Computed values

the gas-phase oxidative addition CuCp + SiH4 → CuH(SiH3)Cp was studied in transition-state theory with Eckart tunneling on PW6B95-D3(BJ)//ωB97X-D3(BJ) (remark: the same calculation in ωB97M-V missed its lab check on rates; part of the path wasn't followed, so the barrier may be higher; needs a change of spin, so may be far slower; may be far slower at low pressure; a path in another spin may be far faster), where its log10 of the high-pressure-limit rate constant (cm³ molecule⁻¹ s⁻¹) for the triplet pathway at 100 °C equals -36.6, its log10 of the high-pressure-limit rate constant (cm³ molecule⁻¹ s⁻¹) for the triplet pathway at 200 °C equals -31.2, its log10 of the high-pressure-limit rate constant (cm³ molecule⁻¹ s⁻¹) for the triplet pathway at 300 °C equals -27.7 and its log10 of the high-pressure-limit rate constant (cm³ molecule⁻¹ s⁻¹) for the triplet pathway at 400 °C equals -25.1.
Within transition-state theory with Eckart tunneling on r²SCAN-D4//ωB97X-D3(BJ), the reaction Ta(CH₃)₃Cl₂(g) + SiH₃N(CH₃)₂(g) → Ta(N(CH₃)₂)(CH₃)₂Cl₂(g) + SiH₃CH₃(g) (ligand exchange) (remark: not checked against measurements) is found to have a log10 of the bimolecular rate constant in cm³/(molecule·s) at 100 °C (high-pressure limit) of -30.8, a log10 of the bimolecular rate constant in cm³/(molecule·s) at 200 °C (high-pressure limit) of -28.0, a log10 of the bimolecular rate constant in cm³/(molecule·s) at 300 °C (high-pressure limit) of -26.1 and a log10 of the bimolecular rate constant in cm³/(molecule·s) at 400 °C (high-pressure limit) of -24.7.
the gas-phase reaction MoOF4 + Si(OCH3)(OSiH3)3 → Mo(OSi(OSiH3)3)(CH3O)F4 (second reactant: a molecular model of a methoxy group; surface modeled: silica) was studied in transition-state theory with Eckart tunneling on PW6B95-D3(BJ)//ωB97X-D3(BJ) (ωB97X-V for some structures) (remark: not checked against measurements), where its log10 of the bimolecular rate constant in cm³/(molecule·s) at 100 °C (high-pressure limit) equals -23.9, its log10 of the bimolecular rate constant in cm³/(molecule·s) at 200 °C (high-pressure limit) equals -22.4, its log10 of the bimolecular rate constant in cm³/(molecule·s) at 300 °C (high-pressure limit) equals -21.4 and its log10 of the bimolecular rate constant in cm³/(molecule·s) at 400 °C (high-pressure limit) equals -20.6.
the homogeneous gas-phase protolytic reaction between TaCl₃I₂ and HI producing TaCl₂I₃ and HCl was studied in transition-state theory with Eckart tunneling on r²SCAN-D4//ωB97X-D3(BJ) (remark: the same calculation in ωB97M-V missed its lab check on rates), where its log10 of the bimolecular rate constant in cm³/(molecule·s) at 100 °C (high-pressure limit) equals -17.0, its log10 of the bimolecular rate constant in cm³/(molecule·s) at 200 °C (high-pressure limit) equals -16.3, its log10 of the bimolecular rate constant in cm³/(molecule·s) at 300 °C (high-pressure limit) equals -15.9 and its log10 of the bimolecular rate constant in cm³/(molecule·s) at 400 °C (high-pressure limit) equals -15.5.